DFT results

When an O atom (bonded to 2 Ga and 1 Zn; 3.71 Å from the defect) at interstitial H (charge -1; as a hydroxyl; nearest metals Ga at 2.4 Å, Ga at 2.4 Å, Ga at 2.7 Å, Zn at 2.8 Å and Ga at 3.1 Å) in amorphous Ga-Zn oxide (Ga:Zn = 2:1) is calculated with r²SCAN (remark: not checked against measurements; a learned potential made the glass; metals trap two of the electrons; includes a lasting rearrangement of the glass; without the cell's charged background, about 0.2 eV higher per unit of positive charge; with the core hole its sign may differ), the initial-state O 1s binding-energy shift (relative to its element's mean in the defect-free film) is 0.10 eV and the initial-state O 1s binding-energy shift (relative to the same atom without the defect) is -0.12 eV.